When GaAlO3 [Pna21] is calculated with DFT (r2SCAN) (remark: signs depend on the cell's orientation), the linear electro-optic coefficient r23 is -0.88 pm/V, the linear electro-optic coefficient r33 is -0.33 pm/V, the linear electro-optic coefficient r42 is -0.20 pm/V, the linear electro-optic coefficient r13 is -0.11 pm/V and the linear electro-optic coefficient r51 is 0.08 pm/V.
When stillwellite-type BaBPO₅ is calculated with DFT (r2SCAN) (remark: signs depend on the cell's orientation), the linear electro-optic coefficient r11 is 0.31 pm/V and the linear electro-optic coefficient r41 is -0.28 pm/V.